First-principles data

| Crystal | Space group | Case | Functional | Remark | Result |
|---|---|---|---|---|---|
| monoclinic ZrO₂ | - | Bi substitutional on Zr, growth conditions chosen to minimise the dopant's formation energy, chemical potentials of -1.56 eV (Bi) and -9.04 eV (Zr) referenced to the elements | r²SCAN with HSE06 band edges | not checked against measurements | ΔE_f(q = +1) with the Fermi energy at the VBM -0.54 eV; ΔE_f(q = 0) with the Fermi energy at the VBM 1.47 eV; ΔE_f(q = -1) with the Fermi energy at the VBM 3.41 eV; ΔH_f (E_F = E_VBM + E_g/2) 0.81 eV |
| monoclinic HfO2 | P21/c | interstitial Ti, in the growth that favours it most, with chemical potentials relative to the elements of -0.21 eV for Ti | r²SCAN with HSE06 band edges | a lower state may be missing; not checked against measurements | ΔE_f(q = +2) with the Fermi energy at the VBM -4.85 eV; ΔE_f(q = +1) with the Fermi energy at the VBM -0.87 eV; ΔE_f(q = 0) with the Fermi energy at the VBM 3.85 eV; ΔE_f(q = -1) with the Fermi energy at the VBM 8.81 eV; ΔE_f(q = -2) with the Fermi energy at the VBM 14.15 eV |
| 3C-SiC | - | Mo at an interstitial site, best-case growth conditions for incorporation, μ_Mo = -0.3 eV with the elemental standard state as zero | r²SCAN with HSE06 band edges | a lower state may be missing; an unsure finite-size correction; not checked against measurements | ΔE_f(q = +4) with the Fermi energy at the VBM 6.23 eV; ΔE_f(q = +3) with the Fermi energy at the VBM 6.38 eV |
| alpha-Si₃N₄ | - | As at an interstitial site, best-case growth conditions for incorporation, μ_As = 0 eV with the elemental standard state as zero | r²SCAN with HSE06 band edges | a lower state may be missing; an unsure finite-size correction; not checked against measurements | ΔE_f(q = +3) with the Fermi energy at the VBM 0.00 eV; ΔE_f(q = -4) with the Fermi energy at the VBM 26.12 eV; ΔE_f(q = -5) with the Fermi energy at the VBM 32.53 eV |
| 3R-MoS₂ | - | Ta substitutional on Mo, growth conditions chosen to minimise the dopant's formation energy, chemical potentials of -3.19 eV (Ta) and -2.54 eV (Mo) referenced to the elements | r²SCAN+rVV10 with HSE06 band edges + a hydrogenic model with r²SCAN's band mass | not checked against measurements | ΔE_f(q = 0) with the Fermi energy at the VBM 0.12 eV |